Calculated properties

r2SCAN+rVV10 predicts that C6H6N2O2S (P21/c, monoclinic) has a formation enthalpy of -0.2 eV per atom.
DFT (r2SCAN) gives Ca2CePuN4 (P2/m, monoclinic) a site-projected magnetic moment of Ce of 0.11 μB and a site-projected magnetic moment of Pu of 3.67 μB.